CoRuBO5 (C2/c) by r2SCAN+U → formation enthalpy -1.61 eV atom⁻¹
GaAuPd2O5 (Pmmm, No. 47) by DFT-r2SCAN → formation enthalpy -0.72 eV atom⁻¹
BaSi2 (P42/nmc, No. 137) by LAK → formation enthalpy -0.28 eV atom⁻¹ [measured: BaSi2 (Pnma): formation enthalpy -36.6 kcal/mol (298 K)]
Ru3YP4 (P-1, No. 2) by r2SCAN+rVV10 → formation enthalpy -0.79 eV atom⁻¹
GeTeS (I212121, No. 24) by r2SCAN+rVV10 → formation enthalpy -0.19 eV atom⁻¹
CoFe2 (P-3m1, No. 164) by DFT-r2SCAN → formation enthalpy -0.12 eV atom⁻¹
Al3CdSb5 (P2/c, No. 13) by r2SCAN+rVV10 → formation enthalpy -0.13 eV atom⁻¹
Sc2GeS3 (P-3m1, No. 164) by DFT-r2SCAN → formation enthalpy -1.40 eV atom⁻¹